Calculated properties

## SiO2/Si0.75Ge0.25(110) stack with the Si0.75Ge0.25 coherently strained to silicon, Si atom (bonded to 4 O at 1.59 to 1.63 Å; 3.4 Å from the defect's centre; 2.5 Å into the amorphous SiO2 from the interface) at interstitial H (charge -1; 0.1 Å into the Si0.75Ge0.25 from the interface) in a stack
HSE06 ΔSCF results
remark: atoms' shifts narrowly missed their lab check; one small model of the interface; the frozen core made Si's shifts 12% too large in test molecules; includes this model's interface dipole
Si 2p binding energy shift referenced to the average in the interior of defect-free Si0.75Ge0.25: 2.68 eV

## 4H-SiC substrate with its polar faces covered by nitrided SiO2, Si atom (bonded to 2 O at 1.65 to 1.69 Å, 1 N at 1.76 Å and 1 C at 1.90 Å; 1.9 Å from the defect's centre; 2.1 Å into the amorphous SiO2 from the interface at the Si face (0001) of 4H-SiC) at an O vacancy (charge +1; spin moment 1 μB; 2.0 Å into the amorphous SiO2 from the interface at the Si face (0001) of 4H-SiC) in a stack
HSE06 ΔSCF results
remark: atoms' shifts narrowly missed their lab check; one small model of the interface; the mean of any spin-split line; atoms move off their sites; the carrier is trapped on other atoms nearby; the frozen core made Si's shifts 12% too large in test molecules; includes this model's interface dipole
Si 2p BE shift (reference: mean peak position inside defect-free 4H-SiC): 1.78 eV

## ZrO2/SiO2 gate stack on Si(001), Si atom (bonded to 4 Si at 2.37 to 2.40 Å; 6.7 Å from the defect's centre; 1.6 Å into the Si from the Si/SiO2 interface at the channel's upper face) at interstitial H (charge -1; 2.7 Å into the amorphous SiO2 from the SiO2/ZrO2 interface nearest the channel's upper face) in a stack
HSE06 ΔSCF results
remark: atoms' shifts narrowly missed their lab check; one small model of the interface; the frozen core made Si's shifts 12% too large in test molecules
binding-energy shift of the Si 2p photoemission line from its mean position in the defect-free Si interior: -0.09 eV

## HfO2/SiO2 gate stack on Si(001), Si atom (bonded to 4 O at 1.61 to 1.62 Å; 2.6 Å from the defect's centre; 2.7 Å into the amorphous SiO2 from the Si/SiO2 interface at the channel's lower face) at an O vacancy (charge 0; 2.5 Å into the amorphous SiO2 from the Si/SiO2 interface at the channel's lower face) in a stack
HSE06 ΔSCF results
remark: atoms' shifts narrowly missed their lab check; one small model of the interface; atoms move off their sites; the frozen core made Si's shifts 12% too large in test molecules; includes this model's interface dipole
binding-energy shift of the Si 2p photoemission line from its mean position in the defect-free Si interior: 3.96 eV

## 4H-SiC in P63mc, Be on C's site, 4H polytype, charge -2, on the C site with 4 Si at 1.89 Å, atom: Si with 3 C at 1.91 to 1.92 Å and 1 Be at 1.95 Å, 1.9 Å from the defect
r2SCAN ΔSCF results
remark: such values missed their lab check; metastable, as the same atoms form a lower defect; the frozen core may make Si's shifts 10 to 20% too large
Si 2p binding energy shift with respect to the corresponding site in the pristine bulk: -2.26 eV
ΔE_B(Si 2p) relative to the perfect-crystal Si site average: -2.24 eV
Si 2p initial-state CLS vs. the equivalent site in defect-free bulk: -2.03 eV
final-state contribution to the Si 2p core-level shift relative to the same site in the perfect crystal: -0.23 eV

## HfO2 on Si(001), Si atom (bonded to 1 F at 1.61 Å and 3 Si at 2.34 to 2.40 Å; bonded to the added F; 0.7 Å into the Si from the interface) at a Si dangling bond (backed by three Si) with added F (charge 0; 0.1 Å into the amorphous HfO2 from the interface) in a stack
HSE06 ΔSCF results
remark: atoms' shifts narrowly missed their lab check; one small model of the interface; the frozen core made Si's shifts 12% too large in test molecules
binding-energy shift of the Si 2p photoemission line from its mean position in the defect-free Si interior: 1.10 eV

## amorphous SiO2 on monolayer MoS2, Si atom (bonded to 3 O at 1.61 to 1.63 Å and 1 Si at 2.42 Å; 1.4 Å from the defect's centre; 3.5 Å into the amorphous SiO2 from the interface) at an O vacancy (charge 0; 2.7 Å into the amorphous SiO2 from the interface) in a stack
HSE06 ΔSCF on HSE06+D3(BJ) geometries results
remark: atoms' shifts narrowly missed their lab check; one small model of the interface; the frozen core made Si's shifts 12% too large in test molecules
core-level shift (CLS) of Si 2p from its mean binding energy inside the pristine (defect-free) amorphous SiO2: -0.61 eV

## SiO2 on Si(001) (model 3), Si atom (bonded to 1 O at 1.64 Å, 1 N at 1.71 Å and 2 Si at 2.29 to 2.34 Å; bonded to the added N; 2.5 Å into the Si from the interface) at a regular Si-Si bond with added NH (charge 0; 1.2 Å into the Si from the interface) in a stack
r2SCAN ΔSCF on HSE06 geometries results
remark: atoms' shifts narrowly missed their lab check; one small model of the interface; the frozen core made Si's shifts 12% too large in test molecules
binding-energy shift of the Si 2p photoemission line from its mean position in the defect-free Si interior: 1.03 eV